Simulation summary

Crystal, Space group, Method, Volume per atom [Å³ per atom]
Mg2AuNi, P4/mmm, TPSS, 16